1. Au5Cu(010) [Amm2], 4.3 Å film: PBEsol surface energy 1.28 J/m2